Computed values

RaSe2 (C2/c, monoclinic); r2SCAN+rVV10; energy above hull: 14 meV/atom; cohesive energy: 3.91 eV/atom; density: 5.99 g/cm³; formation energy with spin-orbit coupling: -1.546 eV/atom